am-InGaZnO4, Ga atom (neighbours O at 1.84, 1.84 and 1.94 Å; H at 1.54 Å; nearest metal Ga at 3.04 Å; 1.54 Å from the defect) at an O vacancy holding two H (charge 0; as two H on metals; the missing O was bonded to 2 In and 1 Ga; nearest metals In at 2.0 Å, Ga at 2.0 Å, In at 2.9 Å, Ga at 3.6 Å and Ga at 3.9 Å) by HSE06 on r2SCAN geometries (remark: such values missed their lab check; a learned potential made the glass; includes a lasting rearrangement of the glass) => ⁷¹Ga NMR quadrupolar coupling parameter C_Q -26.5 MHz, EFG asymmetry parameter η 0.54
am-Ga2O3, Ga atom (with a share of the trapped electrons; neighbours O at 1.86, 1.92 and 1.96 Å; nearest metal Ga at 2.49 Å; 1.59 Å from the defect) at an O vacancy (charge 0; the missing O was bonded to 3 Ga; nearest metals Ga at 1.6 Å, Ga at 1.6 Å, Ga at 1.9 Å, Ga at 3.4 Å and Ga at 3.5 Å) by LAK on r2SCAN geometries (remark: such values missed their lab check; a learned potential made the glass) => ⁷¹Ga NMR quadrupolar coupling parameter C_Q -21.4 MHz, EFG asymmetry parameter η 0.58
a-Ga-Zn-O (cation ratio Ga:Zn = 5:1), Ga atom (bonded to 4 O and 1 H; to 4 O without the defect; 1.99 Å from the defect) at interstitial H (charge -1; as H on metal; nearest metals Ga at 1.7 Å, Ga at 2.0 Å, Ga at 2.2 Å, Ga at 2.7 Å and Ga at 2.9 Å) by LAK on r2SCAN geometries (remark: such values missed their lab check; a learned potential made the glass; usually not the lowest form at this charge; the sign means little, as η is near 1) => ⁷¹Ga NMR quadrupolar coupling parameter C_Q -13.7 MHz
amorphous In-Ga-Zn oxide (In:Ga:Zn = 1:2:1), Ga atom (bonded to 4 O and 1 H; to 4 O without the defect; 1.95 Å from the defect) at an O vacancy holding two H (charge 0; as two H on metals; the missing O was bonded to 3 In; nearest metals In at 2.1 Å, In at 2.1 Å, In at 2.1 Å, Ga at 3.2 Å and Zn at 3.7 Å) by HSE06 on r2SCAN geometries (remark: such values missed their lab check; a learned potential made the glass; the sign means little, as η is near 1) => ⁷¹Ga NMR quadrupolar coupling parameter C_Q -15.6 MHz
amorphous multicomponent oxide with In, Ga and Zn cations in a mole ratio of 3:2:1, Ga atom (neighbours O at 1.86, 1.89, 1.91 and 2.04 Å; H at 1.81 Å; nearest metal In at 3.04 Å; 1.81 Å from the defect) at interstitial H (charge -1; as H on metal; nearest metals Ga at 1.8 Å, In at 2.0 Å, Zn at 2.4 Å, In at 2.5 Å and Ga at 2.8 Å) by HSE06 on r2SCAN geometries (remark: such values missed their lab check; a learned potential made the glass; usually not the lowest form at this charge; includes a lasting rearrangement of the glass) => ⁷¹Ga NMR quadrupolar coupling parameter C_Q 18.8 MHz, EFG asymmetry parameter η 0.36
amorphous multicomponent oxide with In, Ga and Zn cations in a mole ratio of 1:3:2, Ga atom (with a share of the trapped electrons; neighbours O at 1.92, 1.93 and 2.01 Å; nearest metal Zn at 2.44 Å; 1.61 Å from the defect) at an O vacancy (charge 0; the missing O was bonded to 1 Ga and 3 Zn; nearest metals Zn at 1.4 Å, Ga at 1.6 Å, Zn at 2.0 Å, Zn at 2.0 Å and Ga at 3.1 Å) by r²SCAN (remark: such values missed their lab check; a learned potential made the glass; the sign means little, as η is near 1) => ⁷¹Ga NMR quadrupolar coupling parameter C_Q -13.9 MHz, EFG asymmetry parameter η 0.93